| Formula | Symmetry | Case | Method | Remark | Result |
|---|---|---|---|---|---|
| Li₄BaAs₂ | R-3m | - | r2SCAN | - | hole mass (harmonic mean over directions) 0.436 m_e |
| Ti₆PdCd | Pm-3 | - | PBEsol | - | resistivity at 300 K 57 μΩ cm |
| ordered AlP₀.₅Sb₀.₅ | P3m1 | uniaxial strain ∥ [11-20]: +3%, transverse dimensions constant | PET-OMat-S (machine-learned potential) | - | energy relative to the unstrained cell 7.121 meV/atom; uniaxial stress, positive in tension 2.939 GPa |
| Ta₈Cd | I4/mmm | - | r2SCAN | - | lowest optical phonon at the zone centre (negative if imaginary) 75.58 cm⁻¹ |
| Cs₂SrSn₂S₄ | C2/m | - | PBEsol | - | energy of formation -1.2 eV per atom |
| CaClAt | P4/nmm | - | HSE06+D3 | - | volume 30 Å³ per atom |
| CoPd₃ | P4/mmm | - | LDA | doubtful | mean Fermi velocity 3.464 10⁵ m/s |
| Mg₂GeZn₂O₅ | R3m | keeping the Mg₂CdZn₂O₅ lattice | MACE-MPA-0 (machine-learned potential) | without LO-TO splitting | top optical phonon 544 cm⁻¹ |
| Pb5S2Se2Te | R3m | -2% uniaxial strain along [0001] | r2SCAN+rVV10 | - | volume 29 Å³ per atom |
| cubic CsCdCl₃ | - | (001) in-plane biaxial strain of +4.5% | r2SCAN | - | energy relative to the unstrained cell 20.77 meV/atom; mean in-plane stress, positive in tension 2.480 GPa |
| MgZnS2 | P3m1 | - | HSE06 | - | theoretical smallest direct gap 3.666 eV |
| Cd₂SnO₄ | C2/m | - | LDA | - | energy of formation -1.4 eV per atom |
| In3NPAs | Cm | - | PET-MAD-S 1.6 (machine-learned potential) | - | highest zone-centre vibration of the computed cell 507.3 cm⁻¹ |
| Li₇TaO₆ | R3 | (0001) in-plane biaxial strain of +1.2% | HSE06 | - | theoretical band gap 5.6 eV |
| orthorhombic PtGe | - | (001) in-plane biaxial strain of +3% | PBEsol | - | density of states within about 0.2 eV of the Fermi level 0.246 states/eV per atom; energy relative to the unstrained cell 19.98 meV/atom; mean in-plane stress, positive in tension 6.363 GPa |
| BeHg4S5 | I-4 | - | r2SCAN | - | lowest optical phonon at the zone centre (negative if imaginary) 27.92 cm⁻¹ |
| BaIr2Ni | R3m | - | MACE-MPA-0 (machine-learned potential) | - | bulk modulus 88 GPa |
| Ir4Sb4Se3S | R3 | - | PET-OMAD-S (machine-learned potential) | - | energy of formation -0.5 eV per atom |
| ordered Ta₂Al₀.₅Ga₀.₅ | I422 | - | r2SCAN | - | volume 17 Å³ per atom |
| Mn2Fe2HfZrSi4 | C222 | +5.4% shear strain between [010] and [001] | PBEsol | - | lowest optical phonon at the zone centre (negative if imaginary) 98.19 cm⁻¹ |
| TaGa2Co | F222 | - | PBEsol+DMFT | - | theoretical band gap 0.0 eV |
| Nb₂RuMo | C2/m | - | PBEsol | - | lowest optical phonon at the zone centre (negative if imaginary) 90.05 cm⁻¹; electron-phonon coupling constant λ 0.447; electrons' mean free path at 300 K 7.720 nm |
| chalcopyrite CuAlTe₂ | - | (100) in-plane biaxial strain of -3% | HSE06 | - | volume 27 Å³ per atom |
| Be₄CdZn₃Te₈ | P3m1 | - | r2SCAN | - | hole mass (harmonic mean over directions) 0.451 m_e |
| PtCu2Ga | P4/mmm | - | r2SCAN | - | energy of formation -0.3 eV per atom |
| NiSe2 | P-3m1 | - | r2SCAN+D3(BJ) | - | density of states within about 0.4 eV of the Fermi level 0.433 states/eV per atom |
| ZrAuCl₆ | P-1 | - | r2SCAN+D3(BJ) | - | theoretical band gap 0.0 eV |
| CuBC₄N₄ | P-43m | uniaxial strain ∥ [001]: -4.5%, transverse dimensions constant | GW (G0W0 from LDA) | - | theoretical smallest direct gap 5.385 eV |
| Sc₂S | P4/nmm | - | HSE06 | - | volume 20 Å³ per atom |
| TiGe2O6 | P-31m | on the lattice of ZrGe2O6 | r2SCANh | - | theoretical band gap 3.1 eV |
| NbV₂ | Fd-3m | - | HISS | - | theoretical band gap 0.0 eV |
| WPd₃ | I4/mmm | external pressure of 5 GPa | PBEsol | - | volume 14 Å³ per atom |